First-principles data

GaIrRuHf in F-43m, No. 216 | DFT-LDA | cell volume per atom 14.8 Å³/atom
ZrVSn in I4/mmm | HSEsol+SOC | cell volume per atom 18.8 Å³/atom
TiTa2Mo in P4/mmm | PET-MAD-S 1.6 (machine-learned potential) | cell volume per atom 17.3 Å³/atom
IrSr2O3 in Immm, No. 71 | r2SCAN meta-GGA | cell volume per atom 15.1 Å³/atom
AlWS4 in C2/m, No. 12 | vdW-DF3-opt2 | cell volume per atom 18.2 Å³/atom
SrRu2Si2 in I4/mmm | HSE06 hybrid DFT | cell volume per atom 18.3 Å³/atom
HfTaNbC3 in I4mm | r2SCAN meta-GGA | cell volume per atom 11.6 Å³/atom
InAlIr6V4 in I4/mmm, No. 139 | DFT (PBEsol) | cell volume per atom 14.0 Å³/atom